Fe2GaO4 in Fd-3m was studied in DFT (r2SCAN), where its net magnetization equals 1.3 Bohr magnetons per atom. Experimentally, it has a saturation moment per atom of 0.679 μB (spinel, quenched).
Cs2TiCl4F2 in C2/m was studied in r²SCAN+rVV10, where its net magnetization equals 0.0 Bohr magnetons per atom.
Within DFT (r2SCAN), Na2AgZrO4 in C2/m (remark: the magnetic order is undecided) is found to have a net magnetization of 0.1 Bohr magnetons per atom.
TaSeS in P6_3mc was studied in r²SCAN+rVV10, where its net magnetization equals 0.0 Bohr magnetons per atom.
Within DFT (r2SCAN), Co2SeS3 in P2_1 is found to have a net magnetization of 0.3 Bohr magnetons per atom.
Within DFT (r2SCAN), Mg2Co5BeB2 in P4/mbm (remark: the magnetic order is undecided) is found to have a net magnetization of 0.1 Bohr magnetons per atom.
Within DFT (r2SCAN), V4GeSiC2 in P-6m2 is found to have a net magnetization of 0.0 Bohr magnetons per atom.
Co7PdN2 in P4/mmm was studied in DFT (r2SCAN), where its net magnetization equals 1.2 Bohr magnetons per atom.
Sr4FeO5 in Cmcm was studied in r²SCAN+U, where its net magnetization equals 0.0 Bohr magnetons per atom.
FePdCl6 in C2 was studied in r²SCAN+U+rVV10 (remark: the magnetic order is undecided), where its net magnetization equals 0.5 Bohr magnetons per atom.
Within DFT (PBE), CaAlH5 in C2/c is found to have a net magnetization of 0.0 Bohr magnetons per atom.
LiThON in P3m1 was studied in DFT (r2SCAN), where its net magnetization equals 0.0 Bohr magnetons per atom.
KAuTe in P-6m2 was studied in DFT (PBE), where its net magnetization equals 0.0 Bohr magnetons per atom.
Within DFT (r2SCAN), MgZr3Te6 in R-3 is found to have a net magnetization of 0.0 Bohr magnetons per atom.
ErTh3As4 in Pm-3m was studied in DFT (r2SCAN) (remark: 4f moments left out), where its net magnetization equals 0.0 Bohr magnetons per atom.
SrLaAlO4 in I4mm was studied in DFT (r2SCAN), where its net magnetization equals 0.0 Bohr magnetons per atom.
SmMoO3 in Pnma was studied in DFT (r2SCAN) (remark: 4f moments left out), where its net magnetization equals 0.0 Bohr magnetons per atom.
MoAl5BC3 in P3m1 was studied in DFT (r2SCAN), where its net magnetization equals 0.0 Bohr magnetons per atom.
Within hybrid DFT (HSE06), RbTiF4 in P4/mmm is found to have a net magnetization of 0.0 Bohr magnetons per atom.
Fe7Co4Si5 in P-43m was studied in DFT (r2SCAN), where its net magnetization equals 1.0 Bohr magnetons per atom.
Fe3NiP2 in Pmn2_1 was studied in DFT (PBE), where its net magnetization equals 0.7 Bohr magnetons per atom.
TaIrB in Pnma was studied in DFT (PBE), where its net magnetization equals 0.0 Bohr magnetons per atom.
TlFeF6 in R-3 was studied in r²SCAN+U, where its net magnetization equals 0.0 Bohr magnetons per atom.
MgC2O4Cl2 in C2 was studied in r²SCAN+rVV10, where its net magnetization equals 0.0 Bohr magnetons per atom.
Fe8GeSi3O16 in P-4m2 was studied in r²SCAN+U, where its net magnetization equals 0.0 Bohr magnetons per atom.
ThAl3 in I4/mmm was studied in DFT (r2SCAN), where its net magnetization equals 0.0 Bohr magnetons per atom.
Ac2SiI2 in R-3m was studied in r²SCAN+D4, where its net magnetization equals 0.0 Bohr magnetons per atom.
Within DFT (PBEsol), Hg2CuTi-type Ti2MnAl is found to have a net magnetization of 0.0 Bohr magnetons per atom.
Cd2CrOsO6 in R3 was studied in DFT (r2SCAN), where its net magnetization equals 0.0 Bohr magnetons per atom.
Within r²SCAN+rVV10, MnBr2 in Cm is found to have a net magnetization of 0.8 Bohr magnetons per atom.
Within DFT (r2SCAN), Zr4H3 in I4_1/amd is found to have a net magnetization of 0.0 Bohr magnetons per atom.
CuCoF3 in R-3c was studied in r²SCAN+U, where its net magnetization equals 0.0 Bohr magnetons per atom.